## BaAuSeF (Cmme)
r2SCAN meta-GGA results
slope of the VB edge energy vs. temperature at T = 300 K in a fixed cell: 0.00 meV/K
fixed-lattice zero-point renormalisation of the valence band edge: 46 meV
valence band edge shift at 300 K (fixed lattice): 38 meV